1. Sr2Sc2O5 [C2/m], Mg on Sc's site: r2SCAN, against HSE06's band edges donor level below the CBM 4.20 eV, depth of the deepest CTL from the closest band edge 1.06 eV, EA − EV 1.06 eV
2. InGa3Sb4 (110) surface [P-43m]: r2SCAN+rVV10 surface energy per unit area 0.63 J/m^2
3. Ta4Cu3 (10-10) surface [P6/mmm]: r2SCAN surface energy per unit area 2.61 J/m^2
4. ScRh2F9 [P321]: r2SCAN shear elastic modulus 32 GPa, elastic modulus 79 GPa
5. CaMg2P2 [P-3m1]: r2SCAN+rVV10 formation energy from the elements -1.15 eV per atom
6. SnCl2F2 [C2/c]: r2SCAN+rVV10 formation energy from the elements -1.94 eV per atom
7. 24R-SiC, iron on the silicon site: the study of a defect (r2SCAN, against HSE06's band edges) energy of formation of the defect with the Fermi energy at the gap centre, in the growth limit that favours it 3.39 eV
8. BaPbP (210) surface [P4/nmm]: r2SCAN surface energy per unit area 0.46 J/m^2
9. Zr2CoAl3 (11-20) surface [R-3m]: r2SCAN work function φ 4.22 eV
10. NbPtGe (210) surface [Pnma]: r2SCAN r2SCAN molecular adsorption energy of CH4 -0.24 eV
11. pseudobrookite CoTi2O5: HSE06 (on a learned potential's structures, which DFT didn't relax again where its forces were small, with any size correction from that potential's own relaxations, and in HSE06's lattice) HSE06-calculated migration energy Em of Cu_i along the easiest route 1.033 eV
12. TiRe3 [P4/mmm]: r2SCAN average energy of a set of vacancies 2.07 eV
13. AgInS2 [Pna21], interstitial Cu: a hydrogen-like model (on r2SCAN's band mass) (remark: a hydrogen-like estimate) DD-RSH-CAM donor ionization energy 0.02 eV, depth of the deepest CTL from the closest band edge (DD-RSH-CAM functional) 0.02 eV
14. Sr2Cu5Al5 [Amm2]: r2SCAN magnetic moment per atom 0.00 μ_B/atom
15. Hf2Se (10-10) surface [P63/mmc]: r2SCAN+rVV10 surface energy per unit area 1.86 J/m^2
16. Cd2TeSe [P-4m2], lithium in an interstitial position: r2SCAN+rVV10 binding energy of an extra lithium atom to the host lattice 0.41 eV, voltage for inserting one lithium atom 0.41 V, relaxation volume of one Li interstitial 18.4 Å³, change in the cell's net magnetic moment due to a single lithium interstitial 0.00 μ_B
17. LaOS [Cmce]: r2SCAN magnetic moment per atom 0.00 μ_B/atom
18. MgHgS2 [P-4m2]: r2SCANh computed band gap 2.10 eV
19. HfZr5N3 (131) surface [Cmmm]: r2SCAN surface energy per unit area 2.33 J/m^2
20. Ag2GaSe3 (110) surface [Cc]: r2SCAN r2SCAN molecular adsorption energy of H2O -0.36 eV
21. SrCaSb [I4/mmm]: r2SCAN+rVV10 average volume per atom 34.1 Å³ per atom
22. Ti3Mo3B4 [Amm2]: r2SCAN magnetic moment per atom 0.00 μ_B/atom
23. CaLaZnNbO6 [Pc], no spin: r2SCAN density 5.79 g/cm3, atomisation energy per atom 6.12 eV per atom
24. SrCu4F12 [Immm]: r2SCAN+U largest site-resolved magnetic moment 1.00 μ_B, magnetisation μ0M 0.00 T, magnitude of the spin polarisation of the Fermi-level density of states 0.00 %, energy of the lowest non-ferromagnetic order relative to the ferromagnetic state -102 meV per magnetic atom